First-principles data

the reaction NH2* → NH* + H* on Ru/Si-terminated CsCl-type RuSi(110) precovered with 14.4 Si per nm² (0.97 nm² cell) was studied in r²SCAN+rVV10//rev-vdW-DF2 (remark: the same calculation in rev-vdW-DF2 missed its lab check on clean surfaces' barriers; the surface itself rearranges), where its activation energy from the adsorbed reactant equals 0.48 eV and its Ea of the reverse step, with the products adsorbed apart as the reference equals 0.86 eV.